Simulation summary

| Formula | Space group | Case | Method | Result |
|---|---|---|---|---|
| rhombohedral ordered Rb$_2$S$_{0.5}$Se$_{0.5}$ | R$\bar{3}$m | - | HSE | calculated E$_g$ (direct) 2.911 eV |
| hexagonal NaCaLuH$_6$ | P$\bar{6}$ | (0001) biaxial strain, ε$_∥$ = -1.5%, ε$_⊥$ = 0 | r²SCANh | calculated E$_g$ (direct) 4.809 eV |
| orthorhombic Fe$_2$BiSbO$_8$ | Immm | ε_[100] = +0.8%, uniaxial | HSE | calculated E$_g$ (direct) 2.191 eV; largest atomic spin magnetic moment 4.205 Bohr magnetons; total energy per atom referenced to zero strain 0.712 meV per atom; axial stress under uniaxial loading (tensile positive) 2.464 GPa |
| rhombohedral ordered Mg$_{0.5}$Cd$_{0.5}$S | R3m | (0001) in-plane biaxial strain of -1.5% | PBEsol+D3(BJ) | calculated E$_g$ (direct) 2.036 eV |